DFT results

Q: What does r2SCAN give for Ga diffusion by exchange with a vacancy in TiSi (space group Pnma) (substituting for Si, with an Si vacancy partner, cell setting b < c < a, rich conditions bounded by the elemental phases or by spontaneous vacancy formation, other compounds neglected) (remark: this method missed its lab check; diffusion in real samples may be far faster)?
A: The activation energy of diffusion with equilibrium vacancies (Ti-rich) is 4.21 eV and the activation energy of diffusion with equilibrium vacancies (Si-rich) is 5.82 eV.

Task: estimate the optB86b-vdW on r²SCAN geometries result for Li migration by the vacancy mechanism in NbC (space group Fm-3m) (on Nb's site, paired with a vacancy of Nb, rich limits set by the pure elements or spontaneous vacancies, ignoring other compounds) (remark: the same calculation in r2SCAN missed its lab check; may not be converged with the cell's size; diffusion in real samples may be far faster).
Answer: activation energy of diffusion with equilibrium vacancies (Nb-rich) 8.19 eV and activation energy of diffusion with equilibrium vacancies (C-rich) 8.07 eV

Task: estimate the PBEsol on r²SCAN geometries result for Ca diffusion by exchange with a vacancy in Cu (space group Fm-3m) (Cu-site substitutional–vacancy pair, vacancy also on the Cu site) (remark: the same calculation in r2SCAN missed its lab check on differences between solutes).
Answer: activation energy of diffusion with equilibrium vacancies 1.46 eV and activation energy of diffusion at a fixed vacancy concentration 0.21 eV

Q: What does r2SCAN give for Rh diffusion by exchange with a vacancy in TiSi<sub>2</sub> (space group Cmcm) (Si-site substitution plus Si vacancy, a < c < b cell convention, element-rich limits at the elemental phases or spontaneous vacancy onset, ignoring other compounds) (remark: this method missed its lab check; diffusion in real samples may be far faster)?
A: The activation energy of diffusion with equilibrium vacancies (Ti-rich) is 1.39 eV and the activation energy of diffusion with equilibrium vacancies (Si-rich) is 2.09 eV.

Q: What does PBEsol on r²SCAN geometries give for Fe diffusion by exchange with a vacancy in Ta<sub>2</sub>N (space group P-31m) (Ta-substitutional, in a pair with V_Ta, rich limits at Δμ<sub>i</sub> = 0 or zero vacancy formation energy, whichever is reached first, without other compounds) (remark: the same calculation in r2SCAN missed its lab check; diffusion in real samples may be far faster)?
A: The activation energy of diffusion with equilibrium vacancies (Ta-rich) is 5.53 eV and the activation energy of diffusion with equilibrium vacancies (N-rich) is 3.95 eV.

Q: What does optB86b-vdW on r²SCAN geometries give for vanadium diffusion by exchange with a vacancy in WC (space group P-6m2) (W-substitutional, in a pair with V_W, rich limits at Δμ<sub>i</sub> = 0 or zero vacancy formation energy, whichever is reached first, without other compounds) (remark: the same calculation in r2SCAN missed its lab check; diffusion in real samples may be far faster)?
A: The activation energy of diffusion with equilibrium vacancies (W-rich) is 10.11 eV and the activation energy of diffusion with equilibrium vacancies (C-rich) is 9.62 eV.

Task: estimate the optB86b-vdW on r²SCAN geometries result for La migration by the vacancy mechanism in MoP (space group P-6m2) (on Mo's site, paired with a vacancy of Mo, rich limits set by the pure elements or spontaneous vacancies, ignoring other compounds) (remark: the same calculation in r2SCAN missed its lab check; a structure wasn't relaxed in its final electronic state; a saddle isn't fully relaxed; an upper bound; diffusion in real samples may be far faster).
Answer: activation energy of diffusion with equilibrium vacancies (Mo-rich) 5.72 eV and activation energy of diffusion with equilibrium vacancies (P-rich) 4.35 eV

Q: What does r2SCAN give for Ga diffusion by exchange with a vacancy in ZrB<sub>2</sub> (space group P6/mmm) (Zr-substitutional, in a pair with V_Zr, rich limits at Δμ<sub>i</sub> = 0 or zero vacancy formation energy, whichever is reached first, without other compounds) (remark: this method missed its lab check; may not be converged with the cell's size; diffusion in real samples may be far faster)?
A: The activation energy of diffusion with equilibrium vacancies (Zr-rich) is 9.44 eV and the activation energy of diffusion with equilibrium vacancies (B-rich) is 6.24 eV.

Task: estimate the r2SCAN result for Na diffusion by exchange with a vacancy in W<sub>2</sub>C (space group P-31m) (W-substitutional, in a pair with V_W, rich limits at Δμ<sub>i</sub> = 0 or zero vacancy formation energy, whichever is reached first, without other compounds) (remark: this method missed its lab check; diffusion in real samples may be far faster).
Answer: activation energy of diffusion with equilibrium vacancies (W-rich) 4.58 eV and activation energy of diffusion with equilibrium vacancies (C-rich) 4.54 eV

Task: estimate the optB86b-vdW on r²SCAN geometries result for Os migration by the vacancy mechanism in AuAl2 (space group Fm-3m) (on Al's site, paired with a vacancy of Al, rich limits set by the pure elements or spontaneous vacancies, ignoring other compounds) (remark: the same calculation in r2SCAN missed its lab check; diffusion in real samples may be far faster).
Answer: activation energy of diffusion with equilibrium vacancies (Au-rich) 1.69 eV and activation energy of diffusion with equilibrium vacancies (Al-rich) 2.35 eV

Task: estimate the RPBE on r²SCAN geometries result for Pt diffusion by exchange with a vacancy in TaN (space group P-62m) (Ta-substitutional, in a pair with V_Ta, rich limits at Δμ<sub>i</sub> = 0 or zero vacancy formation energy, whichever is reached first, without other compounds) (remark: the same calculation in r2SCAN missed its lab check; may not be converged with the cell's size; diffusion in real samples may be far faster).
Answer: activation energy of diffusion with equilibrium vacancies (Ta-rich) 5.53 eV and activation energy of diffusion with equilibrium vacancies (N-rich) 3.56 eV

Task: estimate the PBEsol on r²SCAN geometries result for Ta diffusion by exchange with a vacancy in Ru<sub>2</sub>Al<sub>3</sub> (space group I4/mmm) (initial Ta substitution on the Ru sublattice with an Ru vacancy, most stable pair places Ta on an Al site, chemical-potential bounds set by the pure elements or zero vacancy formation energy, no other compounds considered) (remark: the same calculation in r2SCAN missed its lab check; an upper bound; diffusion in real samples may be far faster).
Answer: activation energy of diffusion with equilibrium vacancies (Ru-rich) 5.53 eV and activation energy of diffusion with equilibrium vacancies (Al-rich) 3.86 eV

Task: estimate the r2SCAN result for Zr diffusion by exchange with a vacancy in NiAl (space group Pm-3m) (initial Zr substitution on the Ni sublattice with an Ni vacancy, most stable pair places Zr on an Al site, chemical-potential bounds set by the pure elements or zero vacancy formation energy, no other compounds considered) (remark: this method missed its lab check; an upper bound; diffusion in real samples may be far faster).
Answer: activation energy of diffusion with equilibrium vacancies (Ni-rich) 3.38 eV and activation energy of diffusion with equilibrium vacancies (Al-rich) 2.32 eV

Q: What does PBEsol on r²SCAN geometries give for Zn migration by the vacancy mechanism in VN (space group P-6m2) (on N's site, paired with a vacancy of N, rich limits set by the pure elements or spontaneous vacancies, ignoring other compounds) (remark: the same calculation in r2SCAN missed its lab check; an upper bound; a structure wasn't relaxed in its final electronic state; diffusion in real samples may be far faster)?
A: The activation energy of diffusion with equilibrium vacancies (V-rich) is 3.52 eV and the activation energy of diffusion with equilibrium vacancies (N-rich) is 6.27 eV.

Task: estimate the PBEsol on r²SCAN geometries result for Os diffusion by exchange with a vacancy in MoN (space group Pnma) (substituting for Mo, with an Mo vacancy partner, cell setting b < c < a, rich conditions bounded by the elemental phases or by spontaneous vacancy formation, other compounds neglected) (remark: the same calculation in r2SCAN missed its lab check; the perfect host can distort, which makes this less sure; diffusion in real samples may be far faster).
Answer: activation energy of diffusion with equilibrium vacancies (Mo-rich) 4.00 eV and activation energy of diffusion with equilibrium vacancies (N-rich) 2.93 eV

Q: What does PBEsol on r²SCAN geometries give for Ti diffusion by exchange with a vacancy in MoC (space group P-6m2) (Mo-substitutional, in a pair with V_Mo, rich limits at Δμ<sub>i</sub> = 0 or zero vacancy formation energy, whichever is reached first, without other compounds) (remark: the same calculation in r2SCAN missed its lab check; diffusion in real samples may be far faster)?
A: The activation energy of diffusion with equilibrium vacancies (Mo-rich) is 9.14 eV and the activation energy of diffusion with equilibrium vacancies (C-rich) is 8.69 eV.

Q: What does RPBE on r²SCAN geometries give for Ga diffusion by exchange with a vacancy in Al (space group Fm-3m) (Al-site substitutional–vacancy pair, vacancy also on the Al site) (remark: the same calculation in r2SCAN missed its lab check on differences between solutes)?
A: The activation energy of diffusion with equilibrium vacancies is 1.08 eV and the activation energy of diffusion at a fixed vacancy concentration is 0.54 eV.

Task: estimate the PBEsol on r²SCAN geometries result for Si diffusion by exchange with a vacancy in PtAl<sub>2</sub> (space group Fm-3m) (Al-substitutional, in a pair with V_Al, rich limits at Δμ<sub>i</sub> = 0 or zero vacancy formation energy, whichever is reached first, without other compounds) (remark: the same calculation in r2SCAN missed its lab check; diffusion in real samples may be far faster).
Answer: activation energy of diffusion with equilibrium vacancies (Pt-rich) 2.52 eV and activation energy of diffusion with equilibrium vacancies (Al-rich) 3.82 eV

Task: estimate the r2SCAN result for Ca diffusion by exchange with a vacancy in RuTi (space group Pm-3m) (initial Ca substitution on the Ru sublattice with an Ru vacancy, most stable pair places Ca on a Ti site, chemical-potential bounds set by the pure elements or zero vacancy formation energy, no other compounds considered) (remark: this method missed its lab check; a structure wasn't relaxed in its final electronic state; may not be converged with the cell's size; an upper bound; diffusion in real samples may be far faster).
Answer: activation energy of diffusion with equilibrium vacancies (Ru-rich) 6.81 eV and activation energy of diffusion with equilibrium vacancies (Ti-rich) 5.12 eV

Task: estimate the RPBE on r²SCAN geometries result for Cu diffusion by exchange with a vacancy in Ni<sub>2</sub>Al<sub>3</sub> (space group P-3m1) (Al-substitutional, in a pair with V_Al, rich limits at Δμ<sub>i</sub> = 0 or zero vacancy formation energy, whichever is reached first, without other compounds) (remark: the same calculation in r2SCAN missed its lab check; diffusion in real samples may be far faster).
Answer: activation energy of diffusion with equilibrium vacancies (Ni-rich) 2.67 eV and activation energy of diffusion with equilibrium vacancies (Al-rich) 3.67 eV

Task: estimate the r2SCAN result for Re diffusion by exchange with a vacancy in Ti<sub>2</sub>AlC (space group P6<sub>3</sub>/mmc) (Al-site substitutional–vacancy pair, vacancy also on the Al site) (remark: this method missed its lab check; diffusion in real samples may be far faster).
Answer: activation energy of diffusion with equilibrium vacancies (against bulk Al) 3.70 eV

Q: What does PBEsol on r²SCAN geometries give for Be diffusion by exchange with a vacancy in TiN (space group Fm-3m) (N-substitutional, in a pair with V_N, rich limits at Δμ<sub>i</sub> = 0 or zero vacancy formation energy, whichever is reached first, without other compounds) (remark: the same calculation in r2SCAN missed its lab check; diffusion in real samples may be far faster)?
A: The activation energy of diffusion with equilibrium vacancies (Ti-rich) is 2.16 eV and the activation energy of diffusion with equilibrium vacancies (N-rich) is 4.70 eV.

Q: What does r2SCAN give for Mn diffusion by exchange with a vacancy in Nb<sub>4</sub>N<sub>3</sub> (space group I4/mmm) (Nb-substitutional, in a pair with V_Nb, rich limits at Δμ<sub>i</sub> = 0 or zero vacancy formation energy, whichever is reached first, without other compounds) (remark: this method missed its lab check; diffusion in real samples may be far faster)?
A: The activation energy of diffusion with equilibrium vacancies (Nb-rich) is 5.03 eV and the activation energy of diffusion with equilibrium vacancies (N-rich) is 3.40 eV.

Task: estimate the PBEsol on r²SCAN geometries result for Ru diffusion by exchange with a vacancy in Ni<sub>2</sub>Si (space group Pnma) (Ni-site species + V_Ni pair, cell setting b < a < c, chemical-potential range cut off by elemental precipitation or spontaneous vacancies, stability against other compounds not imposed) (remark: the same calculation in r2SCAN missed its lab check; diffusion in real samples may be far faster).
Answer: activation energy of diffusion with equilibrium vacancies (Ni-rich) 2.64 eV and activation energy of diffusion with equilibrium vacancies (Si-rich) 1.70 eV

Q: What does PBEsol on r²SCAN geometries give for Be diffusion by exchange with a vacancy in HfN (space group Fm-3m) (Hf-substitutional, in a pair with V_Hf, rich limits at Δμ<sub>i</sub> = 0 or zero vacancy formation energy, whichever is reached first, without other compounds) (remark: the same calculation in r2SCAN missed its lab check; diffusion in real samples may be far faster)?
A: The activation energy of diffusion with equilibrium vacancies (Hf-rich) is 5.16 eV and the activation energy of diffusion with equilibrium vacancies (N-rich) is 3.26 eV.

Task: estimate the r2SCAN result for Sc diffusion by exchange with a vacancy in Hf (space group P6<sub>3</sub>/mmc) (Hf-site substitutional–vacancy pair, vacancy also on the Hf site) (remark: this method missed its lab check on differences between solutes).
Answer: activation energy of diffusion with equilibrium vacancies 3.60 eV and activation energy of diffusion at a fixed vacancy concentration 1.08 eV

Task: estimate the optB86b-vdW on r²SCAN geometries result for Ti diffusion by exchange with a vacancy in W (space group Pm-3n) (W-site substitutional–vacancy pair, vacancy also on the W site) (remark: the same calculation in r2SCAN missed its lab check on differences between solutes).
Answer: activation energy of diffusion with equilibrium vacancies 6.44 eV and activation energy of diffusion at a fixed vacancy concentration 2.83 eV

Q: What does PBEsol on r²SCAN geometries give for Re migration by the vacancy mechanism in ZrC (space group Fm-3m) (on Zr's site, paired with a vacancy of Zr, rich limits set by the pure elements or spontaneous vacancies, ignoring other compounds) (remark: the same calculation in r2SCAN missed its lab check; a lower path may be missing; diffusion in real samples may be far faster)?
A: The activation energy of diffusion with equilibrium vacancies (Zr-rich) is 11.33 eV and the activation energy of diffusion with equilibrium vacancies (C-rich) is 10.36 eV.